Computed values

Calculations on Ge5C3 (P-43m, cubic) with GFN1-xTB (tight binding) yield a K0 of 121 GPa.

Calculations on the (11-20) surface of In2BAs3 (P3m1) (6.1 Å film) with PET-OMat-S (machine-learned potential) yield a specific surface energy of 0.1 J/m2.

With r²SCAN+D3(BJ), we obtain for I substituting for Te in HfZrSe2Te2 (P2/m, monoclinic) (substitution level 1/8) a substitution energy E_sub of -0.4 eV.

Calculations on a neutral Mn-on-Ni antisite in MnNiF4 (Cmmm, orthorhombic) (24-atom simulation cell) with DFT-PBEsol yield a mean outward relaxation of the nearest neighbours around the defect of 0.065 angstrom and a greatest distance moved by any host atom of 0.086 angstrom.

With PET-OMat-S (machine-learned potential), we obtain for the (11-20) surface plane of Cs3HBr2 (P-6m2, hexagonal) (t_film = 9.8 Å) a specific surface energy of 0.1 J/m2.

With DFT-PBEsol, we obtain for the (10-10) surface plane of NiCdSn2 (P-3m1, trigonal) (t_film = 7.3 Å) an electronic density of states near the Fermi level (within about 0.2 eV) of 0.559 states/eV per atom.

With DFT (LDA), we obtain for the (110) surface plane of MnCuCdAl (P4mm, tetragonal) (t_film = 8.0 Å) a vacuum work function of 4.6 eV.

Calculations on the (100) surface of ZrTiO4 (C2/m) (15.4 Å film) with DFT-PBEsol yield an EA of 4.0 eV.

With PBEsol+U, we obtain for Fe substituting for Mn in MgMnO2 (C2/m, monoclinic) (substitution level 1/8) a total spin magnetic moment of the cell of 1 μ_B and a largest local magnetic moment (spin contribution) of 4.595 μ_B.

Calculations on Pb substituting for In in InGaAlSb3 (P3m1, trigonal) ((0001) biaxial strain ε∥ = +1% (ordered-cell indexing), 1 of 4 sublattice sites) with DFT-PBE yield a substitution energy E_sub of 0.8 eV.

Calculations on GeSi2C2Sn (Cm) with PET-OMAD-S (machine-learned potential) yield an atomic volume of 15 Å³ per atom.

With DFT-PBEsol, we obtain for cubic SrF2 (Fm-3m) a lattice parameter a of 5.758 angstrom. Experimentally, it has a = 5.799 Å (fluorite).

Calculations on a sheet of WMoTe4 (Cm) (2 layers) with PBE+D3(BJ) (remark: doubtful) yield an ionization potential (IP) of 4.6 eV.

With PET-OMat-S+D3(BJ) (machine-learned potential), we obtain for an atomically thin sheet of HfSn2S6 (R-3, rhombohedral) (number of layers: 1) a ΔHf of -0.8 eV per atom.

With DFT-PBEsol, we obtain for Mg4TeSSe2 (I-42m) a directionally averaged hole effective mass (harmonic mean) of 0.594 mₑ, a polycrystalline shear modulus in the Voigt-Reuss-Hill approximation of 14.73 GPa, a Young's modulus E in the Hill approximation of 40.01 GPa, a largest normal-mode wavenumber at the simulation cell's Brillouin-zone center of 323.7 1/cm, an alloy formation enthalpy from the P-4m2 parent compounds Mg2SSe and Mg2TeSe of 0.865 meV/atom and a νH of 0.358.

Calculations on the (001) surface plane of Pd3Ni (C2/c, monoclinic) (t_film = 8.8 Å) with DFT-PBEsol yield a magnetic moment per atom of 0.5 μ_B/atom.